Calculated properties

rhombohedral B2 O6 Sn1 Zn1 (space group R-3)
functional: r2SCANh
E<sub>form</sub>: -2.22 eV atom⁻¹

orthorhombic Ho3 N1 Te3 (space group Pnma)
functional: HSE06 hybrid DFT
E<sub>form</sub>: -1.67 eV atom⁻¹

tetragonal Mo1 Te4 Ti4 (space group I4/m)
functional: r2SCAN+rVV10
E<sub>form</sub>: -0.75 eV atom⁻¹

cubic Al6 O12 Sr4 Te1 (space group I-43m)
functional: r2SCAN meta-GGA
E<sub>form</sub>: -3.23 eV atom⁻¹

monoclinic B1 Ba1 S3 (space group P2<sub>1</sub>/c)
functional: r2SCAN meta-GGA
E<sub>form</sub>: -1.31 eV atom⁻¹

double perovskite Sr<sub>2</sub>AlTaO<sub>6</sub>
functional: r2SCANh
E<sub>form</sub>: -3.39 eV atom⁻¹

orthorhombic Nb3 O9 Y1 (space group Pmc2<sub>1</sub>)
functional: r2SCAN meta-GGA
E<sub>form</sub>: -3.09 eV atom⁻¹

monoclinic Ba1 F1 S1 (space group C2/m)
functional: r2SCAN meta-GGA
E<sub>form</sub>: -2.94 eV atom⁻¹

monoclinic Se7 Sn5 (space group P2<sub>1</sub>/m)
functional: r2SCAN meta-GGA
E<sub>form</sub>: -0.41 eV atom⁻¹

tetragonal La2 Sn1 Te1 (space group I4<sub>1</sub>/amd)
functional: HSE06 hybrid DFT
E<sub>form</sub>: -1.42 eV atom⁻¹

tetragonal Gd1 Rb1 S4 (space group P4/nbm)
functional: r2SCAN+rVV10
E<sub>form</sub>: -1.44 eV atom⁻¹

tetragonal In1 Nd1 O4 Sr1 (space group I4mm)
functional: r2SCAN meta-GGA
E<sub>form</sub>: -2.71 eV atom⁻¹

MgCd (space group Pmma)
functional: r2SCAN+rVV10
E<sub>form</sub>: -0.10 eV atom⁻¹
experiment: formation enthalpy -16.3 kJ/mol for MgCd (B19)

cubic B1 N3 Zr4 (space group Pm-3m)
functional: r2SCAN meta-GGA
E<sub>form</sub>: -1.67 eV atom⁻¹

hexagonal Cl5 Sb1 (space group P6<sub>3</sub>/mmc)
functional: r2SCAN+D4
E<sub>form</sub>: -0.86 eV atom⁻¹

hexagonal Lu2 Se1 (space group P6<sub>3</sub>/mmc)
functional: DFT (PBEsol)
E<sub>form</sub>: -1.03 eV atom⁻¹